| crystal | symmetry | theory | remark | net moment [μB per atom] |
|---|---|---|---|---|
| Pb3NdAlTi3O12 | R3c | r2SCAN meta-GGA | 4f moments left out | 0.00 |
| Ti6C5O | P4/mmm, #123 | DFT (PBEsol) | - | 0.00 |
| Nb4Pt5Sn5 | I-4, #82 | r2SCAN meta-GGA | - | 0.00 |
| SrSn3F12 | P21, #4 | r2SCAN meta-GGA | - | 0.00 |
| CdI2-type germanium diiodide | P-3m1, #164 | HSE06 hybrid DFT | - | 0.00 |
| CsSc13In12Hf5Se36 | P2/m | r²SCAN+rVV10 | - | 0.00 |
| Ge2Si5H2 | Pm, #6 | r²SCAN+D4 | - | 0.00 |
| Ag12Cu4TeBr15 | I-43m, #217 | r2SCAN meta-GGA | - | 0.03 |
| Tl2SiF6 (thallium hexafluorosilicate) | R-3m, #166 | r2SCAN meta-GGA | - | 0.00 |
| UZr3C4 | I4/mmm | r2SCAN meta-GGA | - | 0.00 |
| ordered CdTe0.75S0.25 | I-42m, #121 | r2SCAN meta-GGA | - | 0.00 |
| Cd2CoTeO6 | P21/c, #14 | r²SCAN+U | - | 0.00 |
| CoTiN2 | I-42d | r2SCAN meta-GGA | - | 0.00 |
| CsMo(SO4)2 | P-3, #147 | r²SCAN+U | the magnetic order is undecided | 0.25 |
| Hf3HgC2 | P63/mmc, #194 | r2SCAN meta-GGA | - | 0.00 |
| SrSc5Ru4 | P4/nmm, #129 | r2SCAN meta-GGA | - | 0.00 |
| K2BaMo2O8 | R-3m, #166 | r2SCAN meta-GGA | - | 0.00 |
| Mn6Co5Ga | Cmmm | r2SCAN meta-GGA | - | 2.26 |
| Ba16Cu7ThHfTe7O48 | Amm2, #38 | r²SCAN+U | the magnetic order is undecided | 0.01 |
| ZrFe4P2 | P42/mnm, #136 | r2SCAN meta-GGA | - | 1.34 |
| KTi4As3O2 | P4/mmm | r2SCAN meta-GGA | the magnetic order is undecided | 0.00 |
| Cs3HfMo2(SO4)6 | P3, #143 | r²SCAN+U | the magnetic order is undecided | 0.14 |
| BaLaNiPd | Pmmn | r²SCAN+rVV10 | - | 0.00 |
| LaCdAsO | R-3m, #166 | r2SCAN meta-GGA | - | 0.00 |